{"compound": "freestanding (-111)-oriented monoclinic ZrO2 (P21/c) thin film with a thickness of 3 cation layers", "system": "O → 2 F substitution, 4 per 44 Å² on each side", "method": "r2SCAN+rVV10", "remark": "not checked against measurements", "mean bond length of F bound to 3 cations (inside the film) [Å]": 2.32, "mean Bader charge of F bound to 3 cations (inside the film) [e]": -0.81}